Simulation summary

Within rev-vdW-DF2, Ti2CTe2 (I4/mmm, no. 139) (at the lattice parameters of Hf2CTe2) is found to have a net moment of 0.0 μB per atom.
TiReSe4 (P-6m2, no. 187) was studied in revPBE, where its net moment equals 0.0 μB per atom.
CrTi3ZrN5 (I4mm) (-1.6% biaxial strain in the (001) plane) was studied in r2SCAN+rVV10, where its net moment equals 0.2 μB per atom.
Within PBE, zirconium cobalt hydride (Cmcm, no. 63) ((001)-plane biaxial strain: +1.5%) is found to have a net moment of 0.1 μB per atom.
Li2FeCuO4 (I-4m2) was studied in r2SCAN, where its net moment equals 0.6 μB per atom.
Within HSE06, NiZrF6 (Fm-3m, no. 225) is found to have a net moment of 0.2 μB per atom.
Ca3MnCr2O8 (P21) was studied in r2SCAN, where its net moment equals 0.6 μB per atom.
Within LDA, praseodymium sesquioxide (P-3m1, no. 164) is found to have a net moment of 0.8 μB per atom.
Experimentally, unstrained MnBi (NiAs type, P63/mmc) has a saturation moment per atom of 1.9 μB. manganese bismuth (P63/mmc, no. 194) ((0001)-plane biaxial strain: +2.4%) was studied in PBEsol, where its net moment equals 1.7 μB per atom.
Pt3Fe3Co2 (P-4m2, no. 115) was studied in LDA, where its net moment equals 1.5 μB per atom.
Within PBE, La2TiFeO6 (P4/mmm) is found to have a net moment of 0.3 μB per atom.
Na4RuIrO6 (C2, no. 5) (external pressure of 6 GPa) was studied in vdW-DF-cx, where its net moment equals 0.2 μB per atom.
Within PBE+U, SrCoNiF7 (C2) is found to have a net moment of 0.0 μB per atom.
Within r2SCAN, SrAgVF6 (P-31c, no. 163) is found to have a net moment of 0.2 μB per atom.
CaMnO3 (Pm-3m) (at 7.5 GPa) was studied in mBJ, where its net moment equals 0.0 μB per atom.
Within r2SCAN, MnFe2F9 (C2/m, no. 12) is found to have a net moment of 1.2 μB per atom.
Within AM05, RuCo2 (P-3m1, no. 164) is found to have a net moment of 1.0 μB per atom.
CoNiCu (Imm2, no. 44) (+2.4% [010]/[100] shear strain) was studied in PBEsol, where its net moment equals 0.8 μB per atom.
RuCo (R-3m, no. 166) was studied in PBEsol, where its net moment equals 0.5 μB per atom.
Cs2KCo2F9 (P63/mmc, no. 194) was studied in PBE+U, where its net moment equals 0.6 μB per atom.
Within PBEsol, CuCrSnS4 (Imma) (+1.5% shear strain between [100] and [001]) is found to have a net moment of 0.0 μB per atom.
MnFeCo6 (P4/mmm, no. 123) ((110)-plane biaxial strain: -1.6%) was studied in PBEsol (remark: doubtful), where its net moment equals 0.9 μB per atom.
Fe3CoTe4 (P-4m2, no. 115) ((001)-plane biaxial strain: -3%) was studied in revTPSS, where its net moment equals 0.9 μB per atom.
cubic strontium nickel tungstate (external pressure of 2 GPa) was studied in PBE, where its net moment equals 0.2 μB per atom.
Within r2SCAN+rVV10, MnAs2O6 (P-31m) is found to have a net moment of 0.6 μB per atom.
Within PBE, CrFeBAs (Pmn21, no. 31) (remark: doubtful) is found to have a net moment of 0.6 μB per atom.
Within r2SCAN, Ca2FeTl2O6 (Cmce, no. 64) is found to have a net moment of 0.0 μB per atom.
LiMn2S4 (Fd-3m, no. 227) (-2.25% uniaxial deformation along [110]) was studied in PBE, where its net moment equals 0.7 μB per atom.
RbBe3MnF9 (P-6c2) was studied in r2SCAN, where its net moment equals 0.4 μB per atom.
2H-barium manganite (P63/mmc, no. 194) ((0001)-plane biaxial strain: -1.5%) was studied in PBEsol, where its net moment equals 0.6 μB per atom.
Within PBE, VTaO4 (Cmc21, no. 36) (external pressure of 5 GPa) is found to have a net moment of 0.3 μB per atom.
Within rev-vdW-DF2, CdCoCl4 (C2/m, no. 12) is found to have a net moment of 0.5 μB per atom.